Within r²SCAN, paratellurite (TeO2) (+2% biaxial strain in the (001) plane) is found to have a computed energy gap of 3.3 eV. Experiment gives unstrained TeO2 (α, P41212) an optical gap of 3.75 eV.

Within TASK, InAgSe2 [P-421m] is found to have a computed energy gap of 0.0 eV. When InAgSe2 (chalcopyrite, I-42d) is measured, the band gap is 1.24 eV.

Within rev-vdW-DF2, PtMo2Se2Te4 [P-6m2] (+1% biaxial strain in the (0001) plane) is found to have a N(E) within ~0.2 eV of EF of 0.398 states/eV per atom, a strain energy per atom of 1.782 meV/atom and a direction-averaged in-plane stress σip (positive for tension) of 1.214 GPa.

Mn4FeRu3Ni4Ga4 [P-43m] (+1.5% uniaxial strain along [111]) was studied in GGA-PBEsol, where its N(E) within ~0.4 eV of EF equals 0.696 states/eV per atom, its spin polarization ratio near the Fermi energy equals 49.69 %, its largest local magnetic moment (spin contribution) equals 3.024 Bohr magnetons, its strain energy per atom equals 2.606 meV/atom and its axial stress under uniaxial loading (tensile positive) equals 4.494 GPa.

Within SevenNet-l3i5 (machine-learned potential), RbKLiP [P21/m] is found to have a bulk modulus B of 18 GPa.

LaIrSbO6 [P312] was studied in MS1, where its N(E) within ~0.4 eV of EF equals 0.434 states/eV per atom, its spin polarization ratio near the Fermi energy equals -58.82 % and its largest local magnetic moment (spin contribution) equals 0.657 Bohr magnetons.

Within rev-vdW-DF2, In3GaSe4 [P3m1] (-1.6% uniaxial strain along [11-20]) (remark: doubtful: the gap is so narrow that the bands may be inverted) is found to have an orientationally averaged effective hole mass (harmonic average) of 0.086 m_0.

Sb4SSe3Te2 [R3m] (-3% biaxial strain in the (0001) plane) was studied in r2SCAN+D3(BJ), where its orientationally averaged effective hole mass (harmonic average) equals 0.707 m_0, its strain energy per atom equals 15.83 meV/atom and its direction-averaged in-plane stress σip (positive for tension) equals -3.075 GPa.

Within RPA@r2SCAN, Pb2STe [R-3m] is found to have an enthalpy of formation of -0.6 eV/atom.

Within r²SCAN, Ga4NAs2Sb [R3m] is found to have a lattice constant a of 3.906 Å, a cell parameter along the c axis of 38.69 Å, a ρ of 5.503 g/cm³ and a mean NN distance of 2.295 Å.

Within TASK, Pd2AgAuZn [Cmcm] is found to have a computed energy gap of 0.0 eV.

Within GGA-PBEsol, RbKCu4Cl4I2 [Pm] (+1.5% biaxial strain in the (100) plane) is found to have a cell volume per atom of 26 Å^3/atom.

C5H5FBrN [P21/m] (at 6 GPa) was studied in HSE06+D3, where its cell volume per atom equals 9 Å^3/atom.

Within HSE, K3AuSn4 [Pmmn] is found to have a computed Eg (direct) of 1.072 eV.

Within r²SCAN, Bi5As4Te [Immm] (at 3 GPa) is found to have a lattice constant a of 4.107 Å, a unit-cell edge length b of 5.993 Å, a cell parameter along the c axis of 22.03 Å, a ρ of 9.019 g/cm³, a mean NN distance of 2.915 Å and a shortest Te–neighbor distance in the first coordination shell of 2.996 Å.

InGaP2 [P3m1] was studied in GGA-PBEsol, where its orientationally averaged effective hole mass (harmonic average) equals 0.188 m_0.